Computed values

[scalar-relativistic r2SCAN] pair of neutral P and Zn atoms in vacuum, lowest electronic state found, positive when Zn carries the partial positive charge: dipole moment at a separation of 0.2 Å = 0.23 D, dipole moment at a separation of 0.25 Å = -0.01 D, dipole moment at a separation of 0.3 Å = -3.30 D, dipole moment at a separation of 0.35 Å = -2.21 D, dipole moment at a separation of 0.4 Å = -2.18 D, dipole moment at a separation of 0.45 Å = -0.71 D
[PBE0-D3(BJ)] gaseous LiH: molecular dipole = 5.76 D, E(HOMO) = -5.44 eV, computed energy difference between the LUMO and the HOMO = 4.33 eV, ZPE = 8.4 kJ/mol, standard molar entropy S°_m(298 K) = 171 J/(mol K), strongest infrared absorption peak, harmonic wavenumber = 1406 1/cm
[PBE0-D3(BJ)] gaseous [Al(OH)3]2: molecular dipole = 0.05 D, E(HOMO) = -8.56 eV, computed energy difference between the LUMO and the HOMO = 7.68 eV, ZPE = 225.9 kJ/mol, standard molar entropy S°_m(298 K) = 447 J/(mol K), strongest infrared absorption peak, harmonic wavenumber = 623 1/cm
[scalar-relativistic r2SCAN] an isolated pair of neutral Ne and Xe atoms, lowest electronic state found, positive if the Xe end is positive: dipole moment at a separation of 0.2 Å = 3.60 D, dipole moment at a separation of 0.25 Å = 2.38 D, dipole moment at a separation of 0.3 Å = 2.68 D, dipole moment at a separation of 0.35 Å = 1.25 D, dipole moment at a separation of 0.4 Å = -1.32 D, dipole moment at a separation of 0.45 Å = -1.04 D
[rev-vdW-DF2] gaseous Fe2(C4H14NSi2)4 (C4H14NSi2 has SMILES C[SiH](C)[N-][SiH](C)C), from the crystal with space group P-1, 1 formula unit per primitive cell (remark: the crystal's bond lengths may be wrong, to judge by measurements): total dipole moment μ_tot = 0.96 D, average length of the Fe–N bonds = 1.965 Å, mean bridged Fe-Fe distance = 2.487 Å
[ωB97M-V without VV10//ωB97X-D3(BJ)] gaseous CuCp(PH3), name: (cyclopentadienyl)(phosphine)copper: μ_tot = 4.02 D
[PBE0-D3(BJ)] gaseous MnCp(CO)2(NMe3): molecular dipole = 4.62 D, E(HOMO) = -5.52 eV, computed energy difference between the LUMO and the HOMO = 5.13 eV, ZPE = 596.8 kJ/mol, standard molar entropy S°_m(298 K) = 488 J/(mol K), strongest infrared absorption peak, harmonic wavenumber = 1986 1/cm
[scalar-relativistic r2SCAN] pair of neutral Ca and Re atoms in vacuum, lowest electronic state found, positive when Re carries the partial positive charge: dipole moment at a separation of 0.7 Å = -0.79 D, dipole moment at a separation of 0.8 Å = -0.08 D, dipole moment at a separation of 0.9 Å = 0.84 D, dipole moment at a separation of 1 Å = 0.58 D, dipole moment at a separation of 1.1 Å = 0.66 D, dipole moment at a separation of 1.2 Å = 0.34 D
[scalar-relativistic r2SCAN] pair of neutral Si and V atoms in vacuum, lowest electronic state found, positive when V carries the partial positive charge: dipole moment at a separation of 0.15 Å = -1.53 D, dipole moment at a separation of 0.2 Å = 1.93 D, dipole moment at a separation of 0.25 Å = 2.45 D, dipole moment at a separation of 0.3 Å = -0.16 D, dipole moment at a separation of 0.35 Å = -0.39 D, dipole moment at a separation of 0.4 Å = 6.01 D
[PBE0-D3(BJ)] gaseous AlH2F: molecular dipole = 1.42 D, E(HOMO) = -8.81 eV, computed energy difference between the LUMO and the HOMO = 7.37 eV, ZPE = 40.1 kJ/mol, standard molar entropy S°_m(298 K) = 241 J/(mol K), strongest infrared absorption peak, harmonic wavenumber = 623 1/cm
[ωB97X-D3(BJ)] gaseous Al(OB(OSiH3)2)(CH3)2: μ_tot = 2.14 D
[ωB97M-V without VV10//ωB97X-D3(BJ)] gaseous TaF, name: tantalum monofluoride: μ_tot = 1.43 D
[ωB97M-V without VV10//ωB97X-D3(BJ)] gaseous RuOBr4, name: tetrabromooxoruthenium: μ_tot = 0.55 D
[ωB97M-V without VV10//ωB97X-D3(BJ)] gaseous ZrCl2(NMe2)2, name: dichlorobis(dimethylamido)zirconium: μ_tot = 4.00 D
[ωB97X-D3(BJ)] gaseous Ir(NH2NH)(CO)3: μ_tot = 2.34 D
[scalar-relativistic r2SCAN] pair of neutral Ne and Cr atoms in vacuum, lowest electronic state found, positive when Cr carries the partial positive charge: dipole moment at a separation of 1.5 Å = -2.01 D, dipole moment at a separation of 1.6 Å = -4.03 D, dipole moment at a separation of 1.8 Å = -3.05 D, dipole moment at a separation of 2 Å = -2.31 D, dipole moment at a separation of 2.2 Å = -1.73 D, dipole moment at a separation of 2.4 Å = -1.27 D